1. Br-terminated Si(100)-(2×1) (one Br per dimer atom), one impact of a neutral 35 eV Ar atom, θ_in = 0°, aimed 0.1 Å from the topmost atom, here Br, along a line 0.10 Å from Br 2.1 Å above the top and 0.70 Å from Si in the top level, surface at 0 K: RPBE on r2SCAN geometries (remark: not checked against measurements; one trajectory, not a mean) lasting energy change (of the relaxed slab and whatever left it, at rest, over the untouched slab and the free projectile) 1.81 eV